Relaxed structures from a DFT study of Li on Zr's site in ZrN (Fm-3m)

They can include metastable forms and reference structures, such as a clean host or a free molecule. Learned potentials proposed many of the starting structures, and made any amorphous part.

A periodic cell (LiN64Zr63), relaxed in PBEsol:
128
Lattice="0 9.1045 9.1045 9.1045 0 9.1045 9.1045 9.1045 0" pbc="T T T"
N 2.275 2.278 2.276
N 4.55 4.554 2.27
Zr 6.849 4.554 2.294
N 6.826 6.829 2.276
Zr 6.878 9.105 2.263
N 9.102 9.106 2.295
Zr 11.326 9.105 2.263
N 9.102 6.836 4.54
N 6.832 9.106 4.533
N 11.373 9.106 4.533
N 9.102 11.376 4.54
N 4.55 2.272 4.552
Zr -0.001 4.553 4.553
N 2.268 4.554 4.551
Zr 4.549 4.553 4.552
N 6.832 4.554 4.552
Zr 9.104 4.553 4.552
N 4.55 6.836 4.551
Zr 6.808 6.852 4.551
Zr 11.397 6.852 4.551
Zr 9.104 9.107 4.593
Zr 13.653 9.106 4.552
Zr 6.808 11.359 4.551
Zr 11.397 11.36 4.551
N 6.826 2.278 6.827
N 9.102 4.535 6.833
N 4.55 4.554 6.834
Zr 6.849 4.555 6.81
Zr 11.356 4.555 6.81
N 2.275 6.829 6.828
N 6.822 6.825 6.823
Zr 9.101 6.807 6.849
N 11.383 6.825 6.823
N 4.538 9.106 6.834
Zr 6.847 9.105 6.806
N 9.102 9.106 6.847
Zr 11.358 9.105 6.805
N 13.666 9.106 6.834
N 6.822 11.387 6.823
Zr 9.101 11.405 6.848
N 11.383 11.387 6.823
Zr 6.849 13.659 6.81
N 9.103 13.677 6.833
Zr 11.356 13.659 6.809
Zr 9.101 2.265 6.881
Zr 4.552 6.812 6.85
Zr 13.656 6.812 6.85
Zr 4.552 11.4 6.85
Zr 13.656 11.4 6.85
Zr 9.101 15.947 6.881
N 9.102 2.296 9.104
N 6.832 4.542 9.104
N 11.373 4.542 9.104
Zr 9.104 4.594 9.103
Zr 13.653 4.552 9.103
N 4.531 6.835 9.104
N 9.102 6.849 9.104
N 13.673 6.835 9.104
Zr 2.262 6.882 9.105
Zr 6.803 6.85 9.105
Zr 11.401 6.85 9.104
Zr 15.944 6.882 9.105
N 2.293 9.106 9.104
Zr 4.59 9.107 9.103
N 6.846 9.106 9.104
Zr 9.104 9.107 9.103
N 11.36 9.106 9.104
Zr 13.612 9.107 9.103
N 15.91 9.106 9.104
Li 18.206 9.106 9.105
Zr 2.262 11.33 9.105
Zr 15.943 11.33 9.105
N 4.531 11.377 9.104
Zr 6.803 11.361 9.105
N 9.102 11.363 9.104
Zr 11.401 11.362 9.105
N 13.673 11.377 9.104
Zr 9.104 13.617 9.103
N 6.832 13.669 9.104
N 11.372 13.669 9.104
Zr 13.653 13.658 9.104
N 9.102 15.915 9.104
Zr 9.101 2.265 11.327
Zr 9.101 15.947 11.327
N 9.103 4.535 11.375
Zr 6.849 4.555 11.398
Zr 11.356 4.555 11.398
Zr 4.552 6.812 11.358
N 6.822 6.825 11.385
Zr 9.101 6.807 11.359
N 11.383 6.826 11.385
Zr 13.656 6.812 11.358
N 4.539 9.106 11.374
Zr 6.847 9.105 11.403
N 9.102 9.106 11.361
Zr 11.357 9.105 11.403
N 13.666 9.106 11.374
Zr 4.552 11.4 11.358
N 6.822 11.387 11.385
Zr 9.101 11.404 11.36
N 11.383 11.387 11.385
Zr 13.656 11.4 11.357
N 15.93 11.383 11.381
N 9.102 13.677 11.375
Zr 11.356 13.659 11.398
N 13.655 13.658 11.374
N 11.379 15.934 11.381
Zr 9.104 9.107 13.616
N 9.102 6.836 13.668
Zr 6.808 6.852 13.655
Zr 11.397 6.852 13.656
N 6.831 9.106 13.675
N 11.373 9.106 13.675
Zr 13.653 9.107 13.657
Zr 6.808 11.36 13.655
N 9.102 11.376 13.668
Zr 11.396 11.36 13.655
N 13.655 11.377 13.656
N 11.373 13.658 13.656
Zr 13.654 13.658 13.657
N 15.936 13.658 13.656
N 13.655 15.94 13.656
Zr 6.879 9.105 15.945
N 9.102 9.106 15.914
Zr 11.326 9.105 15.944
N 11.379 11.383 15.932
N 13.654 13.658 15.938
N 15.93 15.934 15.932
